r2SCAN gives an As substitutional on Ge adjacent to an O vacancy defect in argutite (GeO₂) (charge -1, atom: O with 2 Ge at 1.85 to 1.86 Å and 1 As at 2.01 Å, 2.0 Å from the defect) (remark: the vacancy's electrons may be shared out unevenly) a Bader charge of O (ground state) of -1.27 e and a change in the Bader charge of O (from the perfect crystal) of 0.02 e. r2SCAN gives a Ga atom (bonded to 5 O; 3.83 Å from the defect) at an O vacancy (charge 0; the missing O was bonded to 2 In and 2 Ga; nearest metals In at 2.0 Å, Ga at 2.0 Å, Ga at 2.4 Å, In at 2.9 Å and In at 3.4 Å) in amorphous In-Ga-O with In:Ga = 1:1 (remark: not checked against measurements; a learned potential made the glass; with the core hole its sign may differ) an initial-state Ga 1s binding-energy shift (relative to its element's mean in the defect-free film) of 0.25 eV and an initial-state Ga 1s binding-energy shift (relative to the same atom without the defect) of 0.01 eV. r2SCAN predicts that Mg on Ga's site next to S on As's site in zinc-blende GaAs (F-43m) (charge 0, C3v symmetry, local vibrational mode: the highest of 2, shared by the defect's Mg and S) has an isotope shift of the harmonic wavenumber (³⁴S in place of ³²S at the defect's S) of -3.4 cm-1 and an isotope shift of the harmonic wavenumber (²⁶Mg in place of ²⁴Mg at the defect's Mg) of -7.1 cm-1. DD-PBE0 on HSE06 geometries predicts that a substitutional Pt dopant adjacent to a substitutional Se dopant in Si (charge +1, spin 1/2, about C1 symmetry, nucleus: Si with 3 Si at 2.33 to 2.37 Å and 1 Pt at 2.34 Å, 2.34 Å from the atom with the most spin) (remark: sensitive to the k-mesh; rough, as it's sensitive to the k-mesh; the isotropic part lacks core polarization) has an isotropic ²⁹Si hyperfine coupling a of -82.7 MHz and an axial ²⁹Si hyperfine coupling b (A∥ = a + 2b) of -20.1 MHz. ωB97M-V/SMD//B3LYP-D4 gives TS1 for OH⁻ cleavage of the Si-C bond in Si(OH)₃-CH₃, a cluster model of low-k organosilicate glass, in water (1 further explicit water, etchant at 1 mol/L, associative path; at this point: Si-O forms and H transfer) a Si-C Wiberg bond order (bond to the leaving group) of 0.77, an intrinsic atomic orbital charge on the central Si of 1.80 e, an intrinsic atomic orbital charge on the leaving C of -0.93 e and a Si-O Wiberg bond order (forming bond) of 0.23. HSE06 gives a Sb substitutional on Zn in zinc-blende ZnS (remark: the host's gap may be too narrow) a transition level above valence band (+2/+1) of 0.55 eV, a transition level below conduction band (+2/+1) of 2.83 eV, a transition level above valence band (+1/0) of 2.24 eV, a transition level below conduction band (+1/0) of 1.14 eV, a transition level above valence band (0/-1) of 2.94 eV and a transition level below conduction band (0/-1) of 0.44 eV. PBEsol predicts that the band of the bend of OH bonded to Ge (the lower in wavenumber of 2 such; one mode per cell) at the reacting site after the step Ge-O-H* + HfCl4 → Ge-O-HfCl3* + HCl (earlier: GeCl4 binds at O-H and loses Cl as HCl, then H2O replaces the grafted group's Cl with OH, releasing HCl (three times)) on α-cristobalite SiO2(101) with 4.9 single silanols per nm² (1.6 nm² cell) (remark: not checked against measurements; the product may have lower forms; rough, from few k-points) has an infrared intensity (per cell, summed over both in-plane directions) of 27 km/mol. r2SCAN+rVV10 gives a Sn adatom on W(211) (remark: this method missed its lab check on barriers; the program warned about an electronic state; the slab's magnetism may be an artefact) a hopping diffusion barrier in the easiest direction of 0.384 eV and a hopping diffusion barrier in the second easiest direction of 1.590 eV. ωB97M-V//r2SCAN+rVV10 predicts that the reaction Ag(hfac)* → Ag vacancy + Ag(hfac)(g) at a top Ag atom (originally bonded to 4 Cl) on AgCl (100) surface (1.81 nm² surface cell) (remark: not checked against measurements; includes a rearrangement of the surface; the whole slab distorted, so it may not be the real surface) has a desorption energy of the etch product of 2.39 eV. RPBE//r2SCAN+rVV10 gives the ligand transfer F* + SiHCl(CH3)2 → Cl* + SiHF(CH3)2, which hands Cl to the added Hf atom (originally bonded to 6 F) on HfF₄(100) with one added HfF₄ unit (1.52 nm² surface cell) (remark: r2SCAN+rVV10 missed its lab check on barriers; a more strongly bound state lies off this path) an overall barrier (largest rise from any state to a later one, desorption included) of 0.76 eV. ωB97M-V/SMD//B3LYP-D4 with no outer waters predicts that Ce(C₆H₄NO₂)(H₂O)₇²⁺ (aq) (capped square antiprismatic, doublet, ligand bound by 1 carboxyl O and 1 ring N; ligand, in any protonation state: picolinate) has a HOMO energy of -8.981 eV, a LUMO energy (may be a diffuse state) of 0.253 eV, a continuum solvation energy of -965.6 kJ/mol and a dipole moment (about the center of mass) of 24.23 D. HSE06-D3(BJ)//r2SCAN+rVV10 predicts that the ligand transfer F* + HBr → Br* + HF, which hands Br to a top Sc atom (originally bonded to 5 F) on ScF3(100) at its fivefold site (1.62 nm² cell) (remark: r2SCAN+rVV10 missed its lab check on barriers; a higher saddle may lie on the way; a lower path may exist; a more strongly bound state lies off this path; the saddle covers only a later part of the step; the saddle may be that of another motion) has an overall barrier (largest rise from any state to a later one, desorption included) of 0.89 eV. PBEsol ΔSCF on HSE06 geometries gives an added S atom (bonded to 2 Al at 2.26 to 2.28 Å, 1 Ga at 2.47 Å and 1 In at 2.87 Å; 0.6 Å into the amorphous Al2O3 from the interface) at an O vacancy with added S (charge 0; 0.6 Å into the amorphous Al2O3 from the interface) in a stack of amorphous InGa₃Zn₂O₈ with an amorphous Al₂O₃ overlayer (remark: atoms' shifts narrowly missed their lab check; one small model of the interface; includes a wider rearrangement of the stack) a core-level S 2p3/2 binding energy (on a scale that puts the mean O 1s line of the amorphous Al2O3 at 531 eV, calibrated to one measured line of each element) of 161.56 eV. r2SCAN+rVV10 predicts that the etch step *Ru + *O → RuO(g) (the Ru is an adatom, and takes O from the terrace) on Ru(10-10) with 1.1 O per nm² on its terrace (0.92 nm² cell) (remark: not checked against measurements; a structure isn't fully relaxed; its electronic state is in doubt; r2SCAN+rVV10's magnetism here may be an artefact) has an activation barrier of 0.76 eV and a reverse barrier (from the adsorbed products) of 0.74 eV. r2SCAN gives an In atom (bonded to 5 O; to 6 O without the defect; 3.60 Å from the defect) at an O vacancy holding two H (charge 0; as two H on metals; the missing O was bonded to 4 In; nearest metals In at 2.2 Å, In at 2.2 Å, In at 2.2 Å, In at 2.4 Å and In at 3.7 Å) in amorphous In-Ga-O with In:Ga = 3:1 (remark: not checked against measurements; a learned potential made the glass; with the core hole its sign may differ) an initial-state In 1s binding-energy shift (relative to its element's mean in the defect-free film) of 0.10 eV and an initial-state In 1s binding-energy shift (relative to the same atom without the defect) of 0.02 eV. r2SCAN predicts that an Ga atom inserted into amorphous Ta₂O₅ (+3 charge state, Fermi level at the middle of the gap, averaged over supercells using the most stable site in each) (remark: not checked against measurements; a learned potential made the glass) has a solution energy (against bulk Ga) of -2.43 eV and a solution energy (against a free Ga atom) of -5.27 eV. r2SCAN+rVV10 predicts that the etch step *Si + *NH2 + HBr(g) → *Si-Br + NH3(g) (HBr turning NH2 into NH3; once the site has reacted with 2 HBr) on adsorbate-free β-Si₃N₄(0001) (1.50 nm² surface cell) (remark: a ligand bridges two atoms, which the equation doesn't show; the surface is metastable, as it has a lower form) has a zero-point correction to the reaction energy (from the separated reactants to the separated products) of 0.05 eV. HSE06 predicts that Si on As's site next to a vacancy of B in cubic BAs (F-43m) (in its lowest form at each charge) (remark: not checked against measurements) has a transition level above the valence band top at a hydrostatic volume change of -1.5% (0/-1) of 0.628 eV, a transition level above the valence band top at a hydrostatic volume change of +1.5% (0/-1) of 0.672 eV, a transition level above the valence band top at -2% biaxial strain in the (001) plane in the most favourable orientation (0/-1) of 0.287 eV, a transition level above the valence band top at +2% biaxial strain in the (001) plane in the most favourable orientation (0/-1) of 0.410 eV, a transition level above the valence band top at -1% strain under uniaxial stress along [110] in the most favourable orientation (0/-1) of 0.518 eV and a transition level above the valence band top at +1% strain under uniaxial stress along [110] in the most favourable orientation (0/-1) of 0.554 eV. HSE06 on r2SCAN geometries gives an O atom (neighbours Ga at 1.93 Å (which has 4 O), In at 2.10 Å (3 O), In at 2.10 Å (5 O), Zn at 2.30 Å (5 O); 3.19 Å from the defect) at an O vacancy holding one H (charge 0; as H on metal; the missing O was bonded to 3 In and 1 Zn; nearest metals In at 1.9 Å, In at 2.4 Å, Zn at 2.5 Å, In at 2.6 Å and Zn at 3.6 Å) in In-Ga-Zn oxide (amorphous, 4:2:3 metal atomic ratio) (remark: not checked against measurements; a learned potential made the glass; it may ionize in a larger cell; this form is never the stable one in HSE06) an isotropic ¹⁷O hyperfine coupling of -65.1 MHz, a principal ¹⁷O hyperfine value (smallest in size) of -54.8 MHz, a principal ¹⁷O hyperfine value (middle in size) of -55.0 MHz and a principal ¹⁷O hyperfine value (largest in size) of -85.6 MHz. r2SCAN predicts that an O atom (neighbours Zn at 1.89 Å (which has 3 O), Zn at 2.06 Å (4 O), Zn at 2.06 Å (4 O), In at 2.25 Å (5 O); 1.57 Å from the defect) at an O vacancy (charge +2; the missing O was bonded to 1 In and 3 Zn; nearest metals Zn at 2.1 Å, Zn at 2.1 Å, In at 2.5 Å, Zn at 2.8 Å and In at 3.3 Å) in amorphous In-Zn-O with In:Zn = 1:3 (remark: not checked against measurements; a learned potential made the glass; without the cell's charged background, about 0.2 eV higher per unit of positive charge; with the core hole its sign may differ) has an initial-state O 1s binding-energy shift (relative to its element's mean in the defect-free film) of 1.23 eV and an initial-state O 1s binding-energy shift (relative to the same atom without the defect) of 1.03 eV. PBEsol on r2SCAN geometries gives Re in solid solution in Ru₂Al₃ (I4/mmm, No. 139) (element-rich limits at μi = μi(pure element) or where a vacancy formation energy reaches zero, other compounds neglected) (remark: the same calculation in r2SCAN missed its lab check) an equilibrium activation energy of diffusion by Ru vacancies, from its most stable site (Ru-rich) of 6.36 eV, an equilibrium activation energy of diffusion by Al vacancies, from its most stable site (Ru-rich) of 2.81 eV, an equilibrium activation energy of diffusion by Ru vacancies, from its most stable site (Al-rich) of 3.50 eV and an equilibrium activation energy of diffusion by Al vacancies, from its most stable site (Al-rich) of 5.54 eV. r2SCAN gives a Zn atom (neighbours O at 1.89, 1.94, 1.96 and 2.06 Å; nearest metal In at 2.97 Å; 2.29 Å from the defect) at interstitial H (charge +1; as a hydroxyl; nearest metals Zn at 2.3 Å, Zn at 2.5 Å, In at 2.6 Å, In at 2.8 Å and In at 2.8 Å) in In-Ga-Zn oxide (amorphous, 3:1:1 metal atomic ratio) (remark: such values missed their lab check; a learned potential made the glass; includes a lasting rearrangement of the glass) a quadrupole coupling C_Q of ⁶⁷Zn of 32.1 MHz and a field-gradient asymmetry η of 0.60. B3LYP-D4/C-PCM predicts that the aqueous cleavage of the Si-O bond of SiF2-O in the ring SiF2O(SiH2O) (a cluster model of strained SiO2) by F⁻ (3 further explicit waters, etchant at 1 mol/L, associative path) (remark: this method missed its lab check; rough, as its top isn't a saddle) has a Gibbs energy rise at 25 °C (between the two points that set ωB97M-V's barrier) of 32.0 kJ/mol. HSEsol gives Ge on Al's site next to Mg on Al's site in α-Al2O3 (R-3c) (in its lowest form at each charge) (remark: not checked against measurements) a relaxation volume (charge 0) of 5.0 Å³, a slope of the formation energy with tensile biaxial strain in the (001) plane (charge 0) of -141 meV/% and a slope of the formation energy with tensile strain under uniaxial stress along [100] (charge 0) of -50 meV/%.